monoclinic Ge1 S2 Se2 Sn1 (P21/m), 2D slab, 1 layer / r²SCAN (remark: doubtful: it includes the strain energy of another functional's geometry) / ΔEf -0.29 eV/atom
trigonal Ca1 Mg5 Se6 (P31m) / MS1 / ΔEf -1.45 eV/atom
hexagonal Mo3 Se6 Ta1 Te2 (P-6m2) / rVV10 / ΔEf -0.46 eV/atom
cubic Mo2 Ta1 (Fd-3m) / PBEsol / ΔEf 0.05 eV/atom
triclinic Mg4 S1 Se2 Te2 Zn1 (P1) / r²SCAN / ΔEf -1.19 eV/atom
monoclinic Al2 As1 Bi1 Ge2 Sr4 (Pm) / WC / ΔEf -0.65 eV/atom
rhombohedral Ag4 Au1 (R-3m) / r²SCAN / ΔEf -0.03 eV/atom
tetragonal Cr1 Fe1 Nb1 Ta1 (P4mm) / HSE06 (remark: doubtful: it includes the strain energy of another functional's geometry) / ΔEf 0.24 eV/atom